Calculated properties

| Compound | Space group | Method | Remark | Result |
|---|---|---|---|---|
| NpTe3 | Cmcm | r2SCAN+rVV10 | - | ⟨q_Bader⟩(Np) 1.60 e; ⟨q_Bader⟩(Te) -0.53 e |
| triclinic C₁₂H₁₄Cu₃I₃N₄S | P1̄, #2 | r2SCAN+rVV10 | - | elastic stiffness constant C45 -3.8 GPa; elastic stiffness constant C46 -4.0 GPa; elastic stiffness constant C56 2.6 GPa |
| cubic GaCuRhNb | F4̄3m, #216 | r2SCAN shifted to the HSE06 gap | - | static index of refraction (electronic only) 5.31; ε_∞ 28.2; n(589 nm) 5.37; lowest photon energy with direct absorption coefficient α_dir ≥ 1 μm⁻¹ 1.31 eV; computed E_onset − E_g 0.79 eV; lowest photon energy with direct absorption coefficient α_dir ≥ 10 μm⁻¹ 1.32 eV |
| tetragonal InZr₂Hf | P4/mmm, #123 | r²SCAN | - | V_zz at the Hf nucleus -9.89 ×10²¹ V/m²; η_Q(Hf) 0.00; magnitude of the Hf quadrupole coupling constant 806 MHz; highest pure quadrupole resonance frequency of hafnium 173 MHz; V_zz at the Zr nucleus -2.97 ×10²¹ V/m²; η_Q(Zr) 0.00 |
| tetragonal Ru₅Zr₂SiB₂ | P4/mbm, #127 | r²SCAN | - | Zr 4d orbital occupancy per atom 2.8; barycentre of the filled part of the Zr 4d band referenced to the Fermi energy -2.80 eV; Ru 4d orbital occupancy per atom 7.3; barycentre of the filled part of the Ru 4d band referenced to the Fermi energy -2.70 eV; Si 3p orbital occupancy per atom 2.7; barycentre of the filled part of the Si 3p band referenced to the Fermi energy -3.96 eV |
| monoclinic Pt₃FeNb | C2/c, #15 | r²SCAN | - | 4d-projected local density of states at the Fermi level per eV per niobium atom 0.75; 3d-projected local density of states at the Fermi level per eV per iron atom 0.80; 5d-projected local density of states at the Fermi level per eV per platinum atom 0.28 |
| TlUCl6 | C2/m | r2SCAN+rVV10 shifted to the HSE06 gap | - | refractive index along the b axis at 589 nm 1.93; n(589 nm) at 10° from c 1.94; index of refraction at 589 nm approximately perpendicular to the bc-plane 1.95 |
| monoclinic Ba₂Sc₂B₄O₁₁ | C2/c, #15 | r²SCAN | - | CBM effective mass 2.10 m_e |
| InSc₂C MAX phase | - | r²SCAN | - | interband ε_2 averaged over 800–2500 nm 21 |
| monoclinic Sn₄Ca₂Sr | C2/c, #15 | r²SCAN | - | V_zz at the Sr nucleus 4.45 ×10²¹ V/m²; η_Q(Sr) 0.28; magnitude of the Sr quadrupole coupling constant 32.8 MHz; highest pure quadrupole resonance frequency of strontium 5.43 MHz; V_zz at the Ca nucleus -0.56 ×10²¹ V/m²; η_Q(Ca) 0.24 |
| K3PmDy2Se6 | C2/m | r2SCAN+rVV10 | 4f levels left out | energy above the hull (EAH) 2 meV atom⁻¹; calculated density 5.07 g/cm3 |
| NaV5Br12 | P1 | r2SCAN+U+rVV10 | - | paramagnetic Curie temperature θ_p -19 K |
| triclinic C₁₆H₁₅BrN₂O | P1̄, #2 | r2SCAN with spin–orbit coupling | - | spin-orbit-induced spin splitting in the valence band 0.00 meV; coefficient α of the SOC-induced valence-band spin splitting 0.00 eV Å; conduction-band spin splitting Δ_c 0.00 meV; conduction-band spin-splitting constant α 0.00 eV Å |
| TlScI4 | C2/m | HSE | - | computed energy band gap 1.94 eV |
| cubic NpNaF₆ | Fm3̄m, #225 | r2SCAN+U | - | μ_Np 1.78 μ_B |
| tetragonal Al₄Ni₁₅Co | P4/mmm, #123 | r²SCAN | - | μ_Co 2.10 μ_B |